Calculated properties

In<sub>2</sub>SSe<sub>2</sub> monolayer, α-In<sub>2</sub>Se<sub>3</sub> structure, selenium-indium-sulfur-indium-selenium from the bottom, AbCaB stacking with sixfold metals and central anion centred, polar-form lattice | DFT (LDA) (remark: not checked against measurements) | energy relative to the polar form 133.60 meV per 5-atom cell